Computed values

| crystal | symmetry | case | method | remark | result |
|---|---|---|---|---|---|
| Fe₃CoNi | - | (11-20) film, approx. thickness 7 Å, Mn instead of the outermost Fe | hybrid DFT (HSE06) | - | magnetic moment 2.58 μ_B/atom |
| AgBSe₂ | - | Al_B defect in a sheet, 1 of 8 replaced | DFT (r2SCAN) | - | ΔE_sub -1.72 eV |
| Ni4AuIn | F-43m | neutral Ni vacancy, 24-atom cell, from the pure elements | DFT (PBEsol) | doubtful | energy of formation 0.84 eV |
| Cu₂SnTe₃ | Imm2 | Pb_Cu defect, 1 of 10 replaced | hybrid DFT (HSE06) | doubtful: it includes the strain energy of another functional's geometry | ΔE_sub 1.06 eV |
| Y₃PSe₂ | - | (10-10) film, film thickness ~14 Å, {211}-oriented with respect to the parent cubic axes, In in place of the outermost Y | hybrid DFT (HSE06) | - | calculated VBM–CBM gap 0.00 eV |
| CaLu2O4 | Cmcm | Ag substituting for Ca, 1 in 4 | DFT (PBEsol) | - | cell spin magnetic moment 1 μ_B; highest spin moment of any atom 0.344 μ_B |
| MgFeCr4O8 | Imm2 | neutral Cr vacancy (site 2 of 2), 28-atom cell, from the pure elements | DFT (r2SCAN) | - | energy of formation 4.42 eV |
| CaLaSi₂(001) surface | Cmcm | 6.6 Å slab | hybrid DFT (HSE06) | - | calculated VBM–CBM gap 0.00 eV |
| Bi₃InTe₆ | Cm | - | rVV10 | - | length of lattice vector a 7.711 Å; lattice parameter b 4.491 Å; unit-cell edge length c 20.55 Å |
| ZrFeRhGa | F-43m | - | MACE-MPA-0 (machine-learned potential) | - | bulk modulus B 162 GPa |
| TmAuSn | F-43m | - | HSE03 | - | magnetic moment 0.59 μ_B/atom |
| Zr₅Ga₂Sb | Fmmm | Ge_Sb defect, 1 of 4 replaced | optB88-vdW | doubtful: it includes the strain energy of another functional's geometry | ΔE_sub 0.18 eV |
| K₂PtH₄ | P4₂/mnm | - | HISS | - | calculated VBM–CBM gap 4.81 eV |
| SnBiAs3S7 | Cm | - | PET-MAD-S 1.6 (machine-learned potential) | - | ω_max(Γ) of the simulation cell 365.3 cm⁻¹ |
| V₅MnRu₄ | P4/mmm | - | SevenNet-0 (machine-learned potential) | - | lowest optical phonon frequency at Γ (imaginary shown as negative) 55.23 cm⁻¹ |
| AuO(110) surface | P2₁/c | 7.8 Å slab | DFT (r2SCAN) | - | surface energy σ 1.18 J m-2 |
| ordered Cd₀.₅Zn₀.₅S(110) surface | Pna2₁ | 10.3 Å slab | HISS | - | calculated VBM–CBM gap 3.13 eV |
| vanadyl difluoride | P2₁/c | - | r²SCAN+D3(BJ) | - | highest spin moment of any atom 0.818 μ_B |
| half-Heusler ZrNiGe(110) surface | F4̄3m | 6.2 Å slab | r²SCAN-L | - | calculated VBM–CBM gap 0.00 eV |
| Hf₂ZrSn₂Se₁₀ | P1̄ | neutral Zr_Hf defect, 30-site supercell, all Δμ = 0 relative to the elemental phases | PET-MAD-S 1.6 (machine-learned potential) | doubtful: it includes the strain energy of another functional's geometry | energy of formation -0.14 eV |
| Al₄C₂SSe | I4̄ | Sb_Se defect, 1 of 8 replaced | r²SCAN+rVV10 | - | calculated largest eigenvalue gap in the neighborhood of the Fermi level 0.903 eV; calculated electronic gap between occupied and empty levels 0.202 eV |
| Ag₂InGaTe₄ | I4̄2m | - | DFT (PBEsol) | - | bulk modulus B 47 GPa |
| NbCuSe₂(112̄0) surface | P6₃mc | 8.8 Å slab | BEEF-vdW | - | EA 4.63 eV |
| Ga3BP4 | Pmm2 | - | r²SCANh | - | calculated VBM–CBM gap 1.67 eV |